{"compound": "α-Si3N4", "space_group": "P31c", "system": "Sb substituting for Si (site 2 of 2), 1 in 12", "method": "DFT (PBE)", "net spin moment of the cell [μB]": 0.999, "largest spin moment on one atom [μB]": 0.223}
{"compound": "MgCdZn4O6", "space_group": "#143", "method": "MACE-MPA-0 (machine-learned potential)", "shear modulus (Hill average) [GPa]": 33.90, "Young's modulus (Hill average) [GPa]": 92.60, "highest zone-centre vibration of the computed cell [cm⁻¹]": 528.6, "energy of mixing from MgZn2O3 and CdZn2O3 in the P31m structure [meV/atom]": -4.175}